## zinc-blende GaAs (F-43m), C on As's site next to a vacancy of As, charge -1, spin 1/2, about C1 symmetry, nucleus: As with 4 Ga at 2.44 to 2.51 Å, 2.48 Å from the atom with the most spin
r²SCAN on HSE06 geometries results
remark: this charge is never the stable one
⁷⁵As NQCC: 38.5 MHz
site spin magnetisation (Voronoi-cell integration): 0.061 electrons